We ran r2SCAN ΔSCF on r2SCAN+rVV10 geometries on a Cl atom (in CH3AlCl; bonded to Al) of reacted AlMe2Cl (split into CH3AlCl (on O) and CH3 (on Si)) on amorphous SiO$_{2}$ bearing 4.1 fluorine atoms per square nanometer (coverage 0.69 per nm²) (remark: its lab check passed, but had no case like this; one small patch, and a learned potential made the glass; the surface is metastable, as it has a lower form; other products may be lower) and found that its chlorine 2p3/2 ionisation energy referred to the adsorbate-free surface's vacuum level after calibration against a single measured line is 204.87 eV.
When H_O (one H on an O site) in amorphous In-Ga-Zn oxide with In:Ga:Zn = 2:1:1 is calculated with HISS (remark: a learned potential made the glass; not checked against measurements), the standard deviation over vacancy sites of the energy change per H on trapping H from H$_{2}$ gas, charge 0 for the empty and +1 for the filled vacancy, Fermi level at the conduction band minimum (CBM) is 0.39 eV and the standard deviation over vacancy sites of the energy change per H on trapping H from H$_{2}$ gas, charge +2 for the empty and +1 for the filled vacancy, Fermi level at the conduction band minimum (CBM) is 0.43 eV.
We ran LDA on r2SCAN+rVV10 geometries on (Al_Hf, V_O) defect pair at the 180° domain wall parallel to (010) in the polar orthorhombic Pca2₁ phase of HfO$_{2}$ (with the tetragonal pattern kept and the polar layers in register, charge +1, defect at (0, 0, 0) and (0.25, -0.25, -0.25) of the non-polar parent's cell, 3-fold O site, one defect per 53 Å² of wall, wall moving with oxygen staying in its cation tetrahedron) (remark: not checked against measurements) and found that its domain-wall motion barrier without the defect, for the same wall area is 0.191 eV.
When the reaction ScBr3* → ScBr2* + Br* on Al/Sc-terminated Al3Sc(111) is calculated with harmonic transition-state theory on optB88-vdW//rev-vdW-DF2 (remark: the same calculation in rev-vdW-DF2 missed its lab check on barriers), the log10 k$_{fwd}$ (s⁻¹) at 200 °C is 3.9, the log10 k$_{fwd}$ (s⁻¹) at 300 °C is 5.5, the log10 k$_{fwd}$ (s⁻¹) at 400 °C is 6.5, the log10 of the reverse reaction rate per site in s⁻¹ at unit coverages and 300 °C is 11.4 and the reactive sticking coefficient at 300 °C (log10) is 0.0.
When a-InGaZnO$_{4}$ containing one V_O (168-atom sample no. 4) is calculated with HSE06 (relaxed in HSE06) + transition-state theory with r2SCAN prefactors (remark: a learned potential made the glass; not checked against measurements), the log10 D (cm²/s) at 100 °C, E$_{F}$ at the CBM, with trapping in charge state 0 is -21.3, the log10 D (cm²/s) at 200 °C, E$_{F}$ at the CBM, with trapping in charge state 0 is -17.0, the log10 D (cm²/s) at 300 °C, E$_{F}$ at the CBM, with trapping in charge state 0 is -14.2 and the log10 D (cm²/s) at 400 °C, E$_{F}$ at the CBM, with trapping in charge state 0 is -12.3.
We ran PBE0-D3(BJ)//ωB97X-D3(BJ) on the gas-phase dissociative ionization e⁻ + InH(NEtMe) → In(NEtMe) + H⁺ + 2 e⁻ (remark: not checked against measurements) and found that its thermochemical threshold at 0 K is 14.69 eV.
When GaAs [F$\bar{4}$3m, cubic] (in biaxial tension in (111), equal strains in the plane, free along its normal) is calculated with r2SCAN, the ε$_{zz}$ at ε$_{xx}$ = ε$_{yy}$ = 12% is -4.1 %, the ε$_{zz}$ at ε$_{xx}$ = ε$_{yy}$ = 14% is -4.8 %, the ε$_{zz}$ at ε$_{xx}$ = ε$_{yy}$ = 16% is -5.3 %, the ε$_{zz}$ at ε$_{xx}$ = ε$_{yy}$ = 18% is -5.8 %, the ε$_{zz}$ at ε$_{xx}$ = ε$_{yy}$ = 20% is -6.3 % and the ε$_{zz}$ at ε$_{xx}$ = ε$_{yy}$ = 22% is -6.7 %.
We ran optB88-vdW//r2SCAN+rVV10 on the reaction [C6H5N]H* + Ru(EtCp)2 → [C6H5N]Ru(EtCp)* + EtCpH (Ru(EtCp)2 = bis(ethylcyclopentadienyl)ruthenium) at a full inhibitor layer of aniline (bound by aniline + OH* → C6H6N* + H2O; 4.5 per nm²), less one molecule per cell, on a-Al$_{2}$O$_{3}$ (7.2 OH/nm²) (1.11 nm² cell) (remark: not checked against measurements; a higher saddle may lie on the way; one patch of a glass that a learned potential made; the slab has a lower form) and found that its transition-state level, with the zero of energy at the separated reactants is 2.85 eV.
When a Hf atom (bonded to 5 O at 1.94 to 2.22 Å; 2.4 Å into the amorphous HfO2 from the interface) in a stack of HfO$_{2}$/Ge(001) is calculated with HSE06 ΔSCF (remark: atoms' shifts narrowly missed their lab check; one small model of the interface; the frozen core made Hf's shifts 21% too large in test molecules), the Hf 4f BE shift (reference: mean peak position inside the amorphous HfO$_{2}$ film) is -0.42 eV.
We ran PBEsol ΔSCF on r2SCAN+rVV10 geometries on an O atom (bonded to H and C, and to W of the surface) of intact adsorbed EtOH on pristine tungsten (110) substrate (coverage 0.88 per nm²) (remark: its lab check passed, but had no case like this) and found that its Fermi-referenced O 1s XPS binding energy calibrated to a single measured peak is 533.59 eV.
We ran r2SCAN-D4/SMD//B3LYP-D4 with 12 explicit outer waters on [FeF$_{3}$(H$_{2}$O)$_{3}$] + F⁻ = [FeF$_{4}$(H$_{2}$O)$_{2}$]⁻ + H$_{2}$O in water (remark: the same calculation in ωB97M-V/SMD missed its lab check; the method's mean absolute error on like measurements is 1.9 log units) and found that its binding constant expressed as log10 K at 25 °C is 1.8.
We ran HSE06 on r2SCAN geometries on an In atom (bonded to 6 O; 3.67 Å from the defect) at an O vacancy holding one H (charge -1; as H on metal; the missing O was bonded to 2 In, 1 Ga and 1 Zn; nearest metals Ga at 1.9 Å, Zn at 1.9 Å, In at 2.1 Å, In at 2.3 Å and In at 3.7 Å) in amorphous indium gallium zinc oxide with an atomic ratio of In:Ga:Zn = 3:1:2 (remark: such values missed their lab check, which had only other elements; a learned potential made the glass; metals trap two of the electrons, and in HSE06 such forms are almost never as stable as charge +1) and found that its ¹¹⁵In NQCC (C_Q) is 133 MHz.